Ba3Bi2O5Se [P4/mmm] was studied in LAK, where its electron band mass equals 0.25 mₑ.

ordered Tl2Sb0.5As0.5Bi [I-4, No. 82] was studied in hybrid DFT (HSE06), where its volume per atom equals 37.1 A^3/atom.

Within r²SCAN+SOC, B2 CoGa is found to have a DOS within ~0.2 eV of EF of 0.625 states/eV per atom, a ⟨vF⟩ of 2.634 10⁵ m/s, a direction-averaged Drude plasma frequency of 4.072 eV and a direction-averaged resistivity scaling figure of merit (ρ0λ) of 15.71 10⁻¹⁶ Ω m².

Ti2NbMoN4 [P-6m2, No. 187] was studied in OFR2, where its volume per atom equals 10.0 A^3/atom.

Within PET-MAD-S 1.6+D3(BJ) (machine-learned potential), LiGeP [P3m1, No. 156] (remark: without LO-TO splitting) is found to have a highest optical phonon frequency at Γ of 374 cm-1.

Within MS1, Na3Ag3Sb2 [R-3m] is found to have a volume per atom of 25.6 A^3/atom.

Ir2Ru [Immm, No. 71] was studied in DFT (PBEsol), where its speed of sound (shear waves, polycrystal) equals 3.608 km/s and its Debye characteristic temperature from elastic data equals 495.6 K.

Cs2PbBr4 [C2/m, No. 12] ((010) in-plane biaxial strain of +2%) was studied in DFT (PBEsol), where its minimum optical phonon frequency ω_min at the Γ point (imaginary modes negative) equals 36.21 cm-1, its average ε∞ equals 3.678 and its isotropically averaged refractive index n(λ → ∞) equals 1.918.

Na2HgCl2Br2 [C2, No. 5] was studied in DFT-LDA (remark: doubtful), where its mh* (harmonic average over directions) equals 1.012 mₑ.

Pt5Ge [C2/m] was studied in PET-OMat-S (machine-learned potential) (remark: without LO-TO splitting), where its highest optical phonon frequency at Γ equals 228 cm-1.

Within DFT (PBEsol), beta-MgAgSb [P4/nmm] is found to have a minimum optical phonon frequency ω_min at the Γ point (imaginary modes negative) of 43.96 cm-1.

Within hybrid DFT (HSE06), ordered PbSi0.25Ge0.75 [R3m, No. 160] is found to have an E_f of 0.35 eV/atom.